In substituting for Al near the a-Al2O3/a-In3GaZn2O8 interface, 0.4 Å into the amorphous In3GaZn2O8 from interface 1, at a site bonded to 5 O by DFT-r2SCAN (remark: one site in one model; shallow levels aren't counted) → equilibrium charge state over the entire bandgap of amorphous In3GaZn2O8 0.00 e